DFT results

Formula & Symmetry & System & Functional & Remark & Result \\
\hline
Ag$_{2}$CuIn$_{4}$(100) surface & C2/m, #12 & 11.9 Å film & DFT (LDA) & doubtful: it includes the strain energy of another functional's geometry & surface formation energy 0.99 J m⁻² \\
Au10Zn2Bi & P-1 & neutral C interstitial, 26-atom cell & DFT-r2SCAN & - & density of electronic states g(E) within roughly 0.4 eV on either side of the Fermi level 0.302 states/eV per atom \\
Ba$_{2}$YS$_{3}$ & C2/m, #12 & - & DFT-PBEsol & - & formation energy from the elements -2.13 eV atom⁻¹ \\
CsLiZrF$_{6}$ & P312, #149 & neutral native Li interstitial (Li$_{i}$), 27-atom cell & DFT-r2SCAN & - & displacement d$_{max}$ of the most displaced host atom 1.178 angstrom \\
Ga$_{6}$P$_{5}$As & C2, #5 & - & PET-OMAD-S (machine-learned potential) & - & volume 20.5 Å3/atom \\
langasite-type Pb$_{3}$Mn$_{3}$P$_{2}$TeO$_{14}$ & - & - & DD-r2SCANH & not the ground state & calculated largest gap near E$_{F}$ 4.493 eV; calculated ε(lowest unoccupied) − ε(highest occupied) 4.493 eV; largest local magnetic moment (spin contribution) 4.327 Bohr magnetons \\
CaYCuTe$_{3}$(010) surface & P2$_{1}$/m, #11 & 4.2 Å film & BLYP & - & electron affinity (EA) 3.05 eV \\
Sc$_{4}$Sn$_{2}$N & I4/mmm, #139 & - & DFT (LDA) & - & density of electronic states g(E) within roughly 0.4 eV on either side of the Fermi level 0.650 states/eV per atom \\
Nb$_{5}$W$_{4}$Mo(101) surface & P4/mmm, #123 & 9.4 Å film & HISS & - & density of electronic states g(E) within roughly 0.2 eV on either side of the Fermi level 0.642 states/eV per atom \\
Pd3Ni5Ge4 & Pm & neutral C interstitial, 24-atom cell & DFT-PBEsol & - & density of electronic states g(E) within roughly 0.4 eV on either side of the Fermi level 0.479 states/eV per atom \\
Pt$_{2}$NiAl$_{4}$(10$\bar{1}$0) surface & R$\bar{3}$m, #166 & 4.8 Å film & DFT-PBEsol & - & density of electronic states g(E) within roughly 0.2 eV on either side of the Fermi level 0.438 states/eV per atom \\
Ir$_{5}$Rh$_{3}$ & P4/mmm, #123 & - & revTPSS & - & density of electronic states g(E) within roughly 0.4 eV on either side of the Fermi level 1.103 states/eV per atom \\
Cd$_{2}$SSe(11$\bar{2}$0) surface & P3m1, #156 & 8.4 Å film & HSE06@PBE & - & calculated bandgap energy 2.52 eV \\
V$_{2}$GeO$_{6}$(100) surface & C2/m, #12 & 6.9 Å film & DFT-r2SCAN & - & work function 6.03 eV \\
3R-CuInO$_{2}$ & - & Ge on the O site (GeO), 1 in 26 & DFT-HSE06 & - & a-axis lattice constant 3.327 angstrom; c-axis lattice parameter 17.64 angstrom; average distance from the impurity site to its closest neighbour 2.097 angstrom; relative change in mean atomic volume 2.744 % \\
3R-NbSe$_{2}$ & - & S on the Se site (SSe) (site 1 of 2), 1 in 32 & BEEF-vdW & doubtful: it includes the strain energy of another functional's geometry & substitution energy -0.48 eV \\